DFT results

compound  space group  case  theory  mean density of states in a window of roughly ±0.4 eV centred on EF [states/eV per atom]
cubic Cu3SbSe4  P-43m, cubic  -  v2-sregTM  0.421
Ni2CuAl3  P21/m  neutral Ni vacancy (site 1 of 2), 24-atom cell  DFT-r2SCAN  0.291
tetragonal intermetallic Nb2Rh9Zn  P4/mmm, tetragonal  neutral niobium on the zinc site, periodic cell with 48 atoms  DFT-HSE06  0.494
monoclinic barium calcium yttrium telluride (Ba2CaYTe4)  P2/m, monoclinic  -  DFT-HSE06  0.284